Relaxed structures from a DFT study of the gas-phase ligand exchange MoH2Cp2 + Al(N(CH3)2)3 → MoH(N(CH3)2)Cp2 + AlH(N(CH3)2)2

They can include metastable forms and fragments. Learned potentials proposed many of the starting structures.

The reactants' complex (1 Al, 16 C, 30 H, 1 Mo and 3 N atoms, singlet), relaxed in ωB97X-D3(BJ):
51
pbc="F F F"
Mo 1.703 -0.17 -0.928
C 2.249 -2.173 -1.88
H 2.261 -2.336 -2.956
C 1.16 -2.43 -1.01
H 0.173 -2.78 -1.296
C 1.553 -2.1 0.314
H 0.911 -2.177 1.188
C 2.905 -1.641 0.291
H 3.503 -1.364 1.157
C 3.334 -1.693 -1.074
H 4.331 -1.447 -1.433
C 1.536 2.12 -0.675
H 0.974 2.574 0.139
C 1.006 1.785 -1.949
H -0.026 1.94 -2.251
C 2.037 1.178 -2.721
H 1.949 0.839 -3.751
C 3.215 1.153 -1.904
H 4.193 0.792 -2.215
C 2.903 1.729 -0.629
H 3.584 1.882 0.205
H 0.116 -0.336 -1.448
H 0.968 0.202 0.529
Al -0.939 0.117 0.477
C -1.828 0.887 3.007
H -2.2 0.062 3.653
H -1.629 1.75 3.676
H -2.654 1.173 2.336
N -0.656 0.514 2.241
C 0.429 0.118 3.099
H 0.68 0.908 3.838
H 1.343 -0.076 2.515
H 0.209 -0.801 3.691
C -2.227 -2.068 -0.987
H -3.331 -1.964 -1.053
H -1.8 -1.565 -1.871
H -2.015 -3.155 -1.097
N -1.675 -1.536 0.232
C -2.081 -2.314 1.382
H -1.639 -1.9 2.301
H -1.755 -3.374 1.298
H -3.183 -2.334 1.524
C -2.587 1.465 -1.488
H -2.227 2.117 -2.318
H -2.636 0.438 -1.879
H -3.63 1.785 -1.281
N -1.749 1.54 -0.318
C -1.698 2.88 0.214
H -1.266 3.61 -0.507
H -2.706 3.266 0.477
H -1.09 2.907 1.132
